Computed values

Task: estimate the PET-OMat-S (machine-learned potential) result for Co2CaSrO4 (P4/mmm, no. 123) (SL with (m, n) = (1, 1)).
Answer: K0 100 GPa

Q: What does HSE06@PBE give for a 2D sheet of SnSb2Te4?
A: The calculated smallest direct gap is 0.941 eV.

Q: What does PET-OMat-S (machine-learned potential) give for SnGe3Te4 (Cm)?
A: The ΔHf is -0.1 eV/atom.

Q: What does DFT-PBEsol give for GaAlIn2Sb4 (Pm, no. 6) (SL with (m, n) = (1, 1))?
A: The ΔHf is -0.1 eV/atom.

Q: What does DFT-PBEsol give for IrAlCu2Ni2Mo2 (Pmmm, no. 47) (SL with (m, n) = (1, 1))?
A: The mean separation ⟨d⟩ between iridium and its 12 closest neighbors is 2.617 Å.

Task: estimate the GFN1-xTB (tight binding) result for Ga4SbPAs2 (Pm) (1 + 1 superlattice).
Answer: Voigt–Reuss–Hill shear modulus 28.54 GPa and E_VRH 73.81 GPa

Q: What does PBE+U give for TiZrBa2O6 (P4/mmm, no. 123) (SL with (m, n) = (1, 1)) (remark: doubtful)?
A: The me* is 0.74 m_0.

Q: What does LDA (VWN) give for fcc scandium?
A: The N(E) within ~0.4 eV of EF is 1.923 states/eV per atom.

Q: What does PBE+D3(BJ) give for a sheet of InTe (two layers, parallel, Te over Te)?
A: The VBM depth below vacuum is 5.2 eV.

Q: What does DFT (LDA) give for SbAsS2I2 (P21/m) (2 + 2 superlattice)?
A: The hole conductivity effective mass (directional harmonic mean) is 0.529 m_0.

Task: estimate the DFT-PBEsol result for Fe2CoNiB4 (Pmc21) (2 + 2 superlattice).
Answer: highest spin moment of any atom 0.738 μ_B

Q: What does SevenNet-0 (machine-learned potential) give for MoCrN2 (P3m1, no. 156) (SL with (m, n) = (4, 4))?
A: The average volume per atom is 9 Å³/atom.